We ran r2SCAN on HSE06 geometries on the (F_{O}–Nb_{Hf}) defect complex in monoclinic HfO2 (charge +1, spin 1/2, on the O site with 3 Hf at a mean 2.08 Å, about C1 symmetry, nucleus: Hf with 7 O at 2.04 to 2.25 Å, 3.56 Å from the atom with the most spin) (remark: hardly checked against measurements for such a metal; the isotropic part lacks core polarization) and found that its isotropic ¹⁷⁷Hf hyperfine coupling a is 7.56 MHz and its axial ¹⁷⁷Hf hyperfine coupling b (A∥ = a + 2b) is 0.37 MHz.